First-principles data

| crystal | symmetry | functional | electron band mass [m_e] |
|---|---|---|---|
| Li2GaF5 | P4/mmm | HISS | 0.67 |